Calculated properties

MoSb$_2$W (P-3m1); PET-OMat-S (machine-learned potential); volume: 22 Å³ per atom